Formula; Space group; Functional; Result
FrTlF3; Fm-3m; r²SCAN; "electron DOS mass mde 1.8 m0; Nc at room temperature 6.2e+19 cm⁻³; energy of the next conduction band above the lowest one 3.26 eV; mh* 1.0 m0; density-of-states mass md* for holes 3.4 m0; hole effective density of states (Nv) at room temperature 1.6e+20 cm⁻³"
AgI; P63mc, no. 186; r2SCAN+rVV10; "electron DOS mass mde 0.25 m0; Nc at room temperature 3.2e+18 cm⁻³; energy of the next conduction band above the lowest one 1.15 eV; mh* 1.8 m0; density-of-states mass md* for holes 3.6 m0; hole effective density of states (Nv) at room temperature 1.7e+20 cm⁻³"
ZrAs8O18; C2/c, no. 15; r²SCAN; "electron DOS mass mde 3.6 m0; Nc at room temperature 1.7e+20 cm⁻³; energy of the next conduction band above the lowest one 0.00 eV; mh* 2.4 m0; density-of-states mass md* for holes 2.3 m0; hole effective density of states (Nv) at room temperature 8.8e+19 cm⁻³"
C16H26Cl2N4O4Pt; P-1, no. 2; r2SCAN+rVV10; "electron DOS mass mde 6.1 m0; Nc at room temperature 3.8e+20 cm⁻³; energy of the next conduction band above the lowest one 0.21 eV; mh* 3.6 m0; density-of-states mass md* for holes 4.1 m0; hole effective density of states (Nv) at room temperature 2.1e+20 cm⁻³"
CaAuF6; P-1, no. 2; r²SCAN; "electron DOS mass mde 20 m0; Nc at room temperature 2.2e+21 cm⁻³; energy distance to the next-lowest conduction band with the same spin orientation 0.39 eV; mh* 2.7 m0; density-of-states mass md* for holes 17 m0; hole effective density of states (Nv) at room temperature 1.7e+21 cm⁻³"
BaLaFeO4; I4mm, no. 107; r2SCAN+U; "electron DOS mass mde 7.8 m0; Nc at room temperature 5.5e+20 cm⁻³; energy distance to the next-lowest conduction band with the same spin orientation 0.02 eV; mh* 0.87 m0; density-of-states mass md* for holes 2.9 m0; hole effective density of states (Nv) at room temperature 1.3e+20 cm⁻³"
CsCaTbCl6; P312, no. 149; r2SCAN+rVV10; "electron DOS mass mde 7.7 m0; Nc at room temperature 5.4e+20 cm⁻³; energy of the next conduction band above the lowest one 0.00 eV; mh* 6.8 m0; density-of-states mass md* for holes 14 m0; hole effective density of states (Nv) at room temperature 1.3e+21 cm⁻³"
RbK2BiBr6; R3, no. 146; r2SCAN+rVV10; "electron DOS mass mde 4.9 m0; Nc at room temperature 2.8e+20 cm⁻³; energy of the next conduction band above the lowest one 0.07 eV; mh* 21 m0; density-of-states mass md* for holes 13 m0; hole effective density of states (Nv) at room temperature 1.2e+21 cm⁻³"
Ag3TaTe4; P-43m, no. 215; r2SCAN+rVV10; "electron DOS mass mde 2.4 m0; Nc at room temperature 9.1e+19 cm⁻³; energy of the next conduction band above the lowest one 0.36 eV; mh* 0.58 m0; density-of-states mass md* for holes 1.4 m0; hole effective density of states (Nv) at room temperature 4.2e+19 cm⁻³"
RbAg2SbCl6; R3, no. 146; r2SCAN+rVV10; "electron DOS mass mde 2.3 m0; Nc at room temperature 8.5e+19 cm⁻³; energy of the next conduction band above the lowest one 0.27 eV; mh* 1.8 m0; density-of-states mass md* for holes 7.2 m0; hole effective density of states (Nv) at room temperature 4.9e+20 cm⁻³"
Rb2Cd2Te2Se; C2/m; r2SCAN+rVV10; "electron DOS mass mde 0.31 m0; Nc at room temperature 4.2e+18 cm⁻³; energy of the next conduction band above the lowest one 0.79 eV; mh* 1.0 m0; density-of-states mass md* for holes 2.4 m0; hole effective density of states (Nv) at room temperature 9.3e+19 cm⁻³"
Rb2Be3S4; Ibam, no. 72; r²SCAN; "electron DOS mass mde 0.48 m0; Nc at room temperature 8.5e+18 cm⁻³; energy of the next conduction band above the lowest one 0.68 eV; mh* 1.9 m0; density-of-states mass md* for holes 3.5 m0; hole effective density of states (Nv) at room temperature 1.6e+20 cm⁻³"
KHgI3; Pna21, no. 33; r2SCAN+rVV10; "electron DOS mass mde 0.50 m0; Nc at room temperature 8.7e+18 cm⁻³; energy of the next conduction band above the lowest one 0.16 eV; mh* 1.2 m0; density-of-states mass md* for holes 1.4 m0; hole effective density of states (Nv) at room temperature 4.3e+19 cm⁻³"
Rb3NaCr2Cl9; P-3m1; r2SCAN+U+rVV10; "electron DOS mass mde 0.76 m0; Nc at room temperature 1.7e+19 cm⁻³; energy distance to the next-lowest conduction band with the same spin orientation 0.15 eV; E_CBM(opposite spin) − E_CBM 2.19 eV; mh* 2.0 m0; density-of-states mass md* for holes 1.7 m0"
Co3U2O8; Pnnm, no. 58; r2SCAN+U; "electron DOS mass mde 12 m0; Nc at room temperature 1e+21 cm⁻³; energy distance to the next-lowest conduction band with the same spin orientation 0.00 eV; density-of-states mass md* for holes 31 m0; hole effective density of states (Nv) at room temperature 4.3e+21 cm⁻³; valence-band separation Ev1 − Ev2 within the VBM spin channel 0.00 eV"
Rb2Sc2NpSe6; C2/m; r2SCAN+rVV10; "electron DOS mass mde 5.9 m0; Nc at room temperature 3.6e+20 cm⁻³; energy distance to the next-lowest conduction band with the same spin orientation 0.00 eV; mh* 5.7 m0; density-of-states mass md* for holes 7.0 m0; hole effective density of states (Nv) at room temperature 4.6e+20 cm⁻³"
NiSnBr6; P-31c, no. 163; r2SCAN+U+rVV10; "electron DOS mass mde 1.3 m0; Nc at room temperature 3.9e+19 cm⁻³; energy distance to the next-lowest conduction band with the same spin orientation 0.04 eV; mh* 3.6 m0; density-of-states mass md* for holes 10 m0; hole effective density of states (Nv) at room temperature 8.4e+20 cm⁻³"
Hg3SnTe2Cl6; C2/m, no. 12; r2SCAN+rVV10; "electron DOS mass mde 0.36 m0; Nc at room temperature 5.5e+18 cm⁻³; energy of the next conduction band above the lowest one 0.80 eV; mh* 2.2 m0; density-of-states mass md* for holes 5.7 m0; hole effective density of states (Nv) at room temperature 3.4e+20 cm⁻³"
SrAg2PdF6; P21/c, no. 14; r²SCAN; "electron DOS mass mde 14 m0; Nc at room temperature 1.3e+21 cm⁻³; energy of the next conduction band above the lowest one 0.00 eV; mh* 4.6 m0; density-of-states mass md* for holes 6.4 m0; hole effective density of states (Nv) at room temperature 4.1e+20 cm⁻³"
Pb4Fe3O8Br; P4/mmm, no. 123; r2SCAN+U; "electron DOS mass mde 1.9 m0; Nc at room temperature 6.7e+19 cm⁻³; energy distance to the next-lowest conduction band with the same spin orientation 0.00 eV; mh* 1.1 m0; density-of-states mass md* for holes 2.4 m0; hole effective density of states (Nv) at room temperature 9.2e+19 cm⁻³"
LaCoF5; C2/c; r2SCAN+U; "electron DOS mass mde 23 m0; Nc at room temperature 2.9e+21 cm⁻³; energy distance to the next-lowest conduction band with the same spin orientation 0.81 eV; density-of-states mass md* for holes 25 m0; hole effective density of states (Nv) at room temperature 3.1e+21 cm⁻³; valence-band separation Ev1 − Ev2 within the VBM spin channel 0.15 eV"
ferroaxinite (Ca2FeAl2HSi4BO16); -; r2SCAN+U; "electron DOS mass mde 5.9 m0; Nc at room temperature 3.6e+20 cm⁻³; energy distance to the next-lowest conduction band with the same spin orientation 0.02 eV; E_CBM(opposite spin) − E_CBM 0.47 eV; density-of-states mass md* for holes 21 m0; hole effective density of states (Nv) at room temperature 2.5e+21 cm⁻³"
Sr5As2P6; C2/m, no. 12; r2SCAN+rVV10; "electron DOS mass mde 0.59 m0; Nc at room temperature 1.1e+19 cm⁻³; energy of the next conduction band above the lowest one 0.27 eV; mh* 0.78 m0; density-of-states mass md* for holes 1.4 m0; hole effective density of states (Nv) at room temperature 4.3e+19 cm⁻³"
In2TeO6; P321, no. 150; r²SCAN; "electron DOS mass mde 0.24 m0; Nc at room temperature 3e+18 cm⁻³; energy of the next conduction band above the lowest one 2.79 eV; mh* 7.0 m0; density-of-states mass md* for holes 12 m0; hole effective density of states (Nv) at room temperature 1e+21 cm⁻³"